Crystal	Space group	Case	Theory	Result
orthorhombic RbKZnGe	Amm2, #38	Ba_{K} center, 1 in 8	r²SCAN	lattice constant a 6.070 Å; lattice constant b 10.69 Å; lattice constant c 8.044 Å; mean distance from the doped site to its 15 nearest neighbours 3.893 Å; change in volume per atom -1.034 %
monoclinic FrK₂AgAu₂Bi₂	C2/m, #12	-	GAM	elastic Debye temperature 103.0 K
trigonal Pb₃Sn₃SSe₅	P3m1, #156	neutral Vac_{Sn} center (site 2 of 3), 36-atom cell, from the pure elements	PBEsol	formation energy 1.2 eV
orthorhombic FePdNi₂B₂	Fmm2, #42	-	r²SCAN	density of states within about 0.4 eV of the Fermi level 0.645 states/eV per atom; spin polarisation near the Fermi level -35.33 %; largest spin moment on one atom 2.747 μB